{"formula": "VNiGeSi", "sg": "Pmn21", "xc": "DFT (PBEsol)", "net magnetic moment [μB per atom]": 0.22}
{"formula": "Al8RbY", "sg": "C2/m", "xc": "PET-OMAD-S (machine-learned potential)", "formation energy [eV per atom]": -0.04}
{"formula": "PbSnPF", "sg": "Amm2", "case": "at 4 GPa", "xc": "DFT-LDA", "density of states within about 0.2 eV of the Fermi level [states/eV per atom]": 0.258, "mean Fermi velocity [10⁵ m/s]": 5.875}
{"formula": "AsB3GaN3", "sg": "Pmm2", "case": "at 2 GPa", "xc": "rev-vdW-DF2", "volume [Å³ per atom]": 11.6}
{"formula": "Cd2SeTe", "sg": "Amm2", "xc": "DFT (PBE)", "density of states within about 0.2 eV of the Fermi level [states/eV per atom]": 0.171, "mean Fermi velocity [10⁵ m/s]": 3.818}
{"formula": "TiTaAl4", "sg": "Imma", "case": "+2.4% biaxial strain in the (100) plane", "xc": "DFT (PBE)", "density of states within about 0.4 eV of the Fermi level [states/eV per atom]": 0.492}
{"formula": "WMoCu5Ir", "sg": "Amm2", "xc": "DFT (PBEsol)", "density of states within about 0.2 eV of the Fermi level [states/eV per atom]": 0.622}
{"formula": "MoNbSe3Te", "sg": "P3m1", "xc": "optB88-vdW", "density of states within about 0.2 eV of the Fermi level [states/eV per atom]": 0.572}